DFT results

crystal & case & functional & remark & initial-state zinc 1s core-electron binding energy minus its mean value in the film without defects [eV] & initial-state Zn 1s core-level shift (CLS) from the same atom's binding energy in the pristine structure [eV] \\
\hline
a-In-Zn-O (cation ratio In:Zn = 1:2) & Zn atom (bonded to 4 O; 2.87 Å from the defect) at interstitial H (charge +1; as a hydroxyl; nearest metals Zn at 2.2 Å, In at 2.5 Å, In at 2.7 Å, Zn at 2.8 Å and Zn at 2.9 Å) & r2SCAN & not checked against measurements; a learned potential made the glass; without the cell's charged background, about 0.2 eV higher per unit of positive charge; with the core hole its sign may differ & -0.04 & -0.11 \\
a-In-Zn-O (cation ratio In:Zn = 1:5) & Zn atom (bonded to 4 O; 3.57 Å from the defect) at an O vacancy (charge 0; the missing O was bonded to 4 Zn; nearest metals Zn at 1.7 Å, Zn at 1.8 Å, Zn at 1.9 Å, Zn at 2.1 Å and Zn at 3.2 Å) & r2SCAN & not checked against measurements; a learned potential made the glass; it may ionize in a larger cell; with the core hole its sign may differ & -0.07 & 0.06 \\
a-In-Zn-O (cation ratio In:Zn = 2:1) & Zn atom (bonded to 4 O; to 5 O without the defect; 2.47 Å from the defect) at an O vacancy holding two H (charge +2; as one H on metal and a hydroxyl; the missing O was bonded to 1 In and 2 Zn; nearest metals Zn at 1.7 Å, In at 2.1 Å, Zn at 2.5 Å, In at 3.4 Å and In at 3.5 Å) & r2SCAN & not checked against measurements; a learned potential made the glass; without the cell's charged background, about 0.2 eV higher per unit of positive charge; with the core hole its sign may differ & 0.07 & 0.57 \\
amorphous InGaZnO4 of low density (5.24 g/cm³) & Zn atom (neighbours O at 1.91, 1.98 and 2.05 Å; H at 1.62 Å; nearest metal Zn at 2.76 Å; 1.62 Å from the defect) at an O vacancy with one H 2.6 Å away (charge -1; as H on metal; the missing O was bonded to 2 In and 2 Zn; the metals nearest to the vacant site are In at 1.6 Å, In at 2.0 Å, Zn at 2.2 Å, Zn at 2.3 Å and Ga at 3.4 Å) & r2SCAN & not checked against measurements; a learned potential made the glass; metals trap two of the electrons, and in HSE06 such forms are almost never as stable as charge +1; without the cell's charged background, about 0.2 eV higher per unit of positive charge; with the core hole its sign may differ & 0.28 & 0.35 \\
a-In-Zn-O (cation ratio In:Zn = 1:1) & Zn atom (bonded to 4 O; 3.99 Å from the defect) at an O vacancy (charge +2; the missing O was bonded to 4 In; nearest metals In at 2.6 Å, In at 2.7 Å, In at 2.7 Å, In at 2.8 Å and Zn at 3.4 Å) & r2SCAN & not checked against measurements; a learned potential made the glass; includes a lasting rearrangement of the glass; without the cell's charged background, about 0.2 eV higher per unit of positive charge; with the core hole its sign may differ & 0.15 & 0.00 \\
amorphous In-Zn oxide (In:Zn = 1:3) & Zn atom (bonded to 3 O; to 4 O without the defect; 2.35 Å from the defect) at an O vacancy (charge +2; the missing O was bonded to 1 In and 3 Zn; nearest metals Zn at 2.3 Å, Zn at 2.3 Å, Zn at 2.5 Å, In at 2.5 Å and Zn at 3.1 Å) & r2SCAN & not checked against measurements; a learned potential made the glass; includes a lasting rearrangement of the glass; without the cell's charged background, about 0.2 eV higher per unit of positive charge; with the core hole its sign may differ & 0.68 & 0.70 \\
amorphous InGaZnO_x (In/Ga/Zn molar ratio 1/3/6) & Zn atom (bonded to 3 O; to 4 O without the defect; 1.92 Å from the defect) at an O vacancy (charge 0; the missing O was bonded to 1 Ga and 3 Zn; nearest metals Zn at 1.7 Å, Zn at 1.7 Å, Zn at 1.9 Å, Ga at 2.1 Å and Ga at 3.3 Å) & r2SCAN & not checked against measurements; a learned potential made the glass; with the core hole its sign may differ & 0.65 & 0.19 \\
amorphous InGaZnO_x (In/Ga/Zn molar ratio 2/1/3) & Zn atom (with a share of the trapped electrons; neighbours O at 1.95, 2.04 and 2.11 Å; nearest metal In at 2.71 Å; 4.38 Å from the defect) at an O vacancy holding one H (charge -1; as H on metal; the missing O was bonded to 2 In and 1 Ga; nearest metals Ga at 2.0 Å, In at 2.4 Å, In at 2.4 Å, Zn at 3.1 Å and Ga at 3.1 Å) & r2SCAN & not checked against measurements; a learned potential made the glass; it may ionize in a larger cell; metals trap two of the electrons, and in HSE06 such forms are almost never as stable as charge +1; includes a lasting rearrangement of the glass; without the cell's charged background, about 0.2 eV higher per unit of positive charge; with the core hole its sign may differ & 0.91 & 0.77 \\
amorphous InGaZnO_x (In/Ga/Zn molar ratio 2/1/2) & Zn atom (bonded to 5 O; 3.01 Å from the defect) at an O vacancy with one H 2.9 Å away (charge -1; as H on metal; the missing O was bonded to 2 Ga and 1 Zn; the metals nearest to the vacant site are In at 2.1 Å, In at 2.1 Å, Zn at 2.2 Å, Zn at 3.3 Å and Ga at 3.4 Å) & r2SCAN & not checked against measurements; a learned potential made the glass; it may ionize in a larger cell; metals trap two of the electrons, and in HSE06 such forms are almost never as stable as charge +1; includes a lasting rearrangement of the glass; without the cell's charged background, about 0.2 eV higher per unit of positive charge; with the core hole its sign may differ & -0.26 & -0.06 \\
a-Ga-Zn-O (cation ratio Ga:Zn = 1:2) & Zn atom (bonded to 4 O; 2.10 Å from the defect) at an O vacancy with one H 3.9 Å away (charge -1; as H on metal; the missing O was bonded to 4 Zn; the metals nearest to the vacant site are Zn at 1.6 Å, Zn at 1.8 Å, Zn at 1.9 Å, Zn at 2.1 Å and Zn at 2.9 Å) & r2SCAN & not checked against measurements; a learned potential made the glass; it may ionize in a larger cell; metals trap two of the electrons, and in HSE06 such forms are almost never as stable as charge +1; without the cell's charged background, about 0.2 eV higher per unit of positive charge; with the core hole its sign may differ & 0.17 & 0.02 \\
amorphous In-Ga-Zn oxide (In:Ga:Zn = 3:1:1) & Zn atom (bonded to 4 O; 3.32 Å from the defect) at an O vacancy (charge +2; the missing O was bonded to 2 In and 1 Ga; nearest metals Ga at 2.1 Å, In at 2.2 Å, In at 2.3 Å, In at 3.2 Å and Zn at 3.3 Å) & r2SCAN & not checked against measurements; a learned potential made the glass; includes a lasting rearrangement of the glass; without the cell's charged background, about 0.2 eV higher per unit of positive charge; with the core hole its sign may differ & 0.25 & -0.07 \\
a-Ga-Zn-O (cation ratio Ga:Zn = 1:5) & Zn atom (bonded to 4 O; 3.98 Å from the defect) at an O vacancy holding two H (charge 0; as two H on metals; the missing O was bonded to 1 Ga and 3 Zn; nearest metals Zn at 1.6 Å, Ga at 2.0 Å, Zn at 2.2 Å, Zn at 2.3 Å and Ga at 3.3 Å) & r2SCAN & not checked against measurements; a learned potential made the glass; with the core hole its sign may differ & -0.05 & -0.18 \\